With r2SCAN+rVV10, we obtain for CaNiBN [P4/nmm] a least plasma energy over polarisations of 0.89 eV.
Calculations on PtMg3 [I4/mcm, #140] with r2SCAN yield a net moment of 0.00 μB per atom.
Calculations on Nb2CsO5F [Cc, #9] with r2SCAN, of the electrons alone, at long wavelengths yield a refractive index of 2.042 and a birefringence of 0.208.
Calculations on AlHS2 [Cc] with r2SCAN yield a density of 1.97 g/cm³, an energy above competing phases of 22 meV/atom and a cohesive energy of 3.78 eV/atom.
Calculations on MoTa [Cmmm, #65] with r2SCAN yield an energy of formation of -0.10 eV per atom.
Calculations on Ir6Y7Cl2 [I4/mmm, #139] with r2SCAN+rVV10 yield a calculated band gap of 0.00 eV.
With r2SCAN with independent particles and optB86b-vdW's gap, at long wavelengths, we obtain for TeI3Br [Immm] a long-wave birefringence by independent particles of 1.343 and a long-wave refractive index by independent particles of 4.24.
Calculations on Hg2Li [P6/mmm, #191] with r2SCAN yield a calculated band gap of 0.00 eV.
Calculations on RhLu2Cl2 [P-3m1, #164] with r2SCAN+rVV10 yield a largest atomic moment of 0.04 μB, a magnetisation of 0.03 T and a size of the spin polarisation at Fermi level of 19 %.
With PBEsol, we obtain for Ir2GeSi [Pmn21] an energy of formation of -0.52 eV per atom.
With r2SCAN with independent particles and r2SCAN's gap, at long wavelengths, we obtain for Ge2SCl2 [Cmcm] (gap: own, wavelength: 589, thickness: 500) a long-wave refractive index by independent particles of 2.57 and a long-wave birefringence by independent particles of 1.197.
With r2SCAN, we obtain for K2TeSe2 [Immm, #71] a volume of 31.3 Å³ per atom.
With r2SCAN, we obtain for K2(NO3)I [R32] a net moment of 0.00 μB per atom.
Calculations on Re2TlNaO8 [R-3, #148] with r2SCAN+rVV10 yield a density of 6.32 g/cm³ and a cohesive energy of 5.31 eV/atom.
Calculations on Ta3Pb2RbO10 [Amm2, #38] with r2SCAN yield a volume of 15.0 Å³ per atom.
Calculations on CaHgO2 [R-3m] with r2SCAN+rVV10 yield a volume of 16.9 Å³ per atom.